DFT results

formula & symmetry & case & functional & remark & result \\
\hline
BrNRe & #59 & - & r2SCAN+rVV10 & - & density 8.92 g/cm³; energy above competing phases 253 meV/atom; cohesive energy 4.76 eV/atom; states at Fermi level 0.47 per eV per atom \\
Fe$_3$SbTi$_2$ & #164 & - & r2SCAN & - & density 7.47 g/cm³; energy above competing phases 133 meV/atom; cohesive energy 4.48 eV/atom; states at Fermi level 0.88 per eV per atom \\
LiMnMoO4F & Cc & - & r2SCAN & not an altermagnet & spin polarisation of a current along its best direction 0.00 %; largest altermagnetic splitting 0.00 eV; mean altermagnetic splitting 0.000 eV \\
Cu2O2(SeO4) & C2 & - & r2SCAN+rVV10 & the magnetic order is undecided & largest atomic moment 0.08 μB; magnetisation 0.04 T; size of the spin polarisation at Fermi level 55 %; lead of parallel spins over the best other order 1 meV per magnetic atom \\
ordered Sr$_{0.5}$Ca$_{0.5}$S & #59 & - & r2SCAN & - & volume 25 Å³/atom \\
MgMo$_2$Se$_6$W & #2 & non-spin-polarized & r2SCAN+rVV10 & - & energy of formation -0.7 eV/atom \\
Pb9TiO11 & P4 & (101) surface & r2SCAN+rVV10 & - & surface energy 0.5 J/m2 \\
Pb3Os2O8 & P2 & - & r2SCAN & - & net moment 0.0 μB/atom \\
Au$_4$La$_2$O$_2$Ti & #139 & - & r2SCAN & - & volume 21 Å³/atom \\
Mn$_3$O$_4$Sr & #12 & - & r2SCAN+U & - & density 5.31 g/cm³; energy above competing phases 19 meV/atom \\
Co$_3$MgZn$_2$ & #191 & - & r2SCAN & - & volume 14 Å³/atom \\
Ni$_6$O$_{29}$Sr$_{18}$ & #47 & - & r2SCAN & the magnetic order is undecided & net moment 0.1 μB/atom \\
La4Ti2TcO12 & R-3 & - & r2SCAN+U & - & gain of a spin spiral over the lowest collinear order 1.6 meV per magnetic atom; twist of the spin spiral 215 ° per nm; period of the spin spiral 17 Å; angle from collinear of the spiral's nearest spins that turn 60 ° \\
Cu$_3$Sb$_3$Y & #176 & - & r2SCAN+rVV10 & - & volume 20 Å³/atom \\
ordered Cs$_{0.875}$Li$_{0.125}$Si & #205 & - & r2SCAN & - & density 3.19 g/cm³; energy above competing phases -10 meV/atom; cohesive energy 2.92 eV/atom \\
NbO$_6$ScSn & #61 & - & r2SCAN & - & energy of formation -2.8 eV/atom \\
AlB$_8$ & #2 & non-spin-polarized & r2SCAN & - & density 2.63 g/cm³; cohesive energy 5.89 eV/atom; states at Fermi level 0.038 per eV per atom \\
(2 0 1)-oriented C1 Mn6 N1 Zn2 surface & P4/mmm, #123 & - & r2SCAN & - & surface energy 1.7 J/m2 \\
FeO$_4$Os & #18 & double counting: following, kelvin: 600 & PBEsol+DMFT at 600 K & - & magnetic ions' share of the states at the poorer edge of the gap by DMFT, taken as 0 if there is no gap or a wide band sets it 0.00 % \\
CdIn$_6$Na$_8$S$_{16}$Ti & #10 & - & r2SCAN & - & electronic permittivity by r2SCAN 5.96 \\
BGeMn$_3$Nb$_3$Si & #174 & double counting: fixed, bands: pbesol, kelvin: 600 & PBEsol+DMFT at 600 K with a fixed double counting, paramagnetic & - & paramagnet's gap by DMFT 0.0 eV; mass enhancement by DMFT 1.55; electronic heat capacity coefficient γ by DMFT, per formula unit 17.7 mJ/(mol K²); paramagnet's largest lasting local moment along one axis by DMFT 0.49 μB; largest instantaneous local moment along one axis by DMFT 2.05 μB \\
Pd2Au2MoTe5 & C2/m & - & r2SCAN+rVV10 & - & energy of formation -0.1 eV/atom \\
N$_4$NiTa$_2$ & #13 & non-spin-polarized & r2SCAN & - & energy of formation -0.9 eV/atom \\
Al$_{17}$BeFe$_9$ & #107 & - & r2SCAN & the magnetic order is undecided & net moment 0.2 μB/atom \\
Ag$_2$AlGe$_3$Sn$_3$ & #51 & non-spin-polarized & r2SCAN & - & energy of formation 0.0 eV/atom \\
LaO$_5$W & #1 & - & r2SCAN+rVV10 & - & net moment 0.0 μB/atom \\
SrNbWO6 & Pmn21 & - & r2SCAN & the magnetic order is undecided & net moment 0.0 μB/atom \\
NiZr2O5 & P21/c & - & r2SCAN+U & - & largest atomic moment 1.65 μB; magnetisation 0.00 T; lead of parallel spins over the best other order -60 meV per magnetic atom \\
FeMn$_2$MoZr$_2$ & #63 & - & r2SCAN & - & net moment 0.0 μB/atom \\
Fe$_6$SbSr & #187 & - & r2SCAN & - & net moment 2.1 μB/atom \\
CoPtGa2Te6 & P2/m & - & r2SCAN+rVV10 & - & volume 26 Å³/atom \\
CaGa$_2$Ni$_4$ & #136 & (100) face, non-spin-polarized & r2SCAN & - & work function 4.0 eV \\